First-principles data

Crystal & Symmetry & Method & Atomic volume [Å³/atom] \\
\hline
triclinic AuCdS$_{2}$ & P$\bar{1}$ & r2SCAN & 22.2 \\